Calculated properties

DFT (PBEsol) gives TlPbIBr2 (space group Cmc21) (cell parameters taken from CsPbIBr2) a hole eff. mass (directional harmonic avg.) of 0.926 m0.